Simulation summary

tetragonal GeSi₆C₇ (I4̄m2); GFN1-xTB (tight binding); cell volume per atom 11.4 Å³/atom
rhombohedral Ba₂CoGa (R3m); DFT-r2SCAN (remark: without LO-TO splitting); ω_max(Γ) 187 1/cm
Mg3Zn4S5Se2 (R3m), +2.4% shear strain between [0001] and [11-20]; LMBJ; computed direct band gap 3.379 eV
tetragonal CaYPt₂ (P4/mmm); PET-OMat-S (machine-learned potential) (remark: without LO-TO splitting); ω_max(Γ) 222 1/cm
monoclinic CaCd₂C₃N₆ (C2/m); DFT (LDA); cell volume per atom 12.8 Å³/atom
Hg2Ge2P3Sb (C2), on the lattice of Hg2Ge2P3As; PET-MAD-S 1.6 (machine-learned potential) (remark: without LO-TO splitting); ω_max(Γ) 383 1/cm
orthorhombic ZrIr₂Pt (Cmmm); DFT-r2SCAN; computed VBM–CBM gap 0.00 eV
monoclinic MgCdZn₂S₄ (Cm), (001) plane strained biaxially by +0.8%; PET-OMat-S (machine-learned potential); E(ε) − E(0) 0.759 meV per atom; mean biaxial stress (tension positive) 0.673 GPa